First-principles data

## GaAlAs2 (P-4m2) with C on 3.12% of the Al sites (3.4×10²⁰ cm⁻³), ordered alloy, periodic array of neutral dopants, at the undoped r2SCAN lattice, no spin-orbit coupling
LAK on r²SCAN geometries results
remark: not checked against measurements
share of the conduction band edge on C: 1.5 %
spin splitting of the conduction band edge (minority minus majority): 0.019 eV